First-principles data

AgCuPtPd [R3m] by DFT (r2SCAN) -> (ρλ)_max (worst transport axis) 15.8 ×10⁻¹⁶ Ω m²